First-principles data

Q: What does ωB97M-V/SMD//B3LYP-D4 with no outer waters give for [Hf(C$_{4}$H$_{3}$O$_{6}$)(H$_{2}$O)$_{5}$]⁺ in aqueous solution (dodecahedral, singlet, ligand bound by 1 alcohol O and 2 carboxyl O, protonated at alcohol O; ligand, in any protonation state: L-tartrate)?
A: The Hf–O Wiberg bond order to the ligand's alcohol group is 0.79, the lowest Hf–O(carboxyl) Wiberg bond index is 0.48, the largest hafnium–carboxyl oxygen Wiberg bond order is 0.50, the minimum hafnium–water Wiberg bond index is 0.32 and the Hf–H₂O Wiberg bond order (highest value) is 0.37.